Fe2MnGa (space group No. 225) | rev-vdW-DF2 | spin moment of iron: 0.02 μB | spin moment of manganese: 2.26 μB
Ca3ZrSi2O9 (space group No. 14) | r²SCAN | cell parameter a: 7.374 angstrom | length of lattice vector b: 10.181 angstrom | unit-cell edge length c: 10.425 angstrom | unit cell parameter beta: 91.09 °